Calculated properties

1. C14 Fe2W: r2SCAN near-Fermi-level density of states (DOS, window half-width ≈ 0.4 eV) 0.933 states/eV per atom, spin polarization near the Fermi level -6.75 %, maximum site-projected spin moment 2.420 Bohr magnetons
2. Nb2W2S7Se (P1): HSE06+D3(BJ) near-Fermi-level density of states (DOS, window half-width ≈ 0.4 eV) 0.339 states/eV per atom
3. beta-Y2Si2O7 (C2/m), Mo substituting for Si, 1 in 6: HSE06 a 6.826 angstrom, lattice parameter b 9.075 angstrom, unit-cell edge length c 4.854 angstrom, average distance from the dopant site to its 4 nearest neighbors 1.896 angstrom, lattice volume change on a per-atom basis 2.875 %
4. HfTaTi2Se8 (C2/m): SOGGA near-Fermi-level density of states (DOS, window half-width ≈ 0.4 eV) 0.439 states/eV per atom
5. HfFe4Pd (F-43m), neutral Hf-on-Fe antisite defect, 24-site supercell: r2SCAN near-Fermi-level density of states (DOS, window half-width ≈ 0.4 eV) 0.710 states/eV per atom, spin polarization near the Fermi level -44.76 %, net spin magnetisation per cell 33.82 Bohr magnetons, maximum site-projected spin moment 2.638 Bohr magnetons
6. Zn2GaNO2 (Cmc21), (100) surface, 4.8 Å film: r2SCAN+D4 ionization potential 5.54 eV
7. Ni3Au2CuSn2 (Pm), neutral Au vacancy (next to 2 Au, 6 Ni and 4 Sn), 32-site supercell: PBEsol mean outward displacement of first-shell atoms from the defect site -0.077 angstrom, largest displacement of a host atom 0.307 angstrom
8. Ir3CuAl4(110) (P4/mmm), d_slab = 8.4 Å: PBEsol (remark: doubtful) near-Fermi-level density of states (DOS, window half-width ≈ 0.2 eV) 0.377 states/eV per atom
9. ordered PtS1.5Se0.5 (P3m1), neutral Pt vacancy (site 2 of 4), relative to the pure elements, supercell of 36 atoms: rVV10 ΔE_f 3.20 eV
10. Cu2ZnSiS3Se (Cm): r2SCAN direction-averaged hole mass m_h (harmonic mean) 0.585 m_0
11. LuMn4Al8 (C2/m), Pb at the Al position (14-fold site), 1-in-16 replacement: r2SCAN near-Fermi-level density of states (DOS, window half-width ≈ 0.4 eV) 0.570 states/eV per atom
12. La2Pt3NiSi4 (P-4m2), neutral Pt vacancy (4-fold site), relative to the pure elements, supercell of 30 atoms: BEEF-vdW (remark: doubtful: it includes the strain energy of another functional's geometry) ΔE_f 2.58 eV